First-principles data

Formula & Symmetry & Method & Average Bader volume of Bi [Å3] & Average Bader volume of In [Å3] & Average Bader volume of O [Å3] \\
\hline
orthorhombic InBi$_3$O$_7$ & C222$_1$, No. 20 & DFT-r2SCAN & 16.7 & 12.0 & 13.9 \\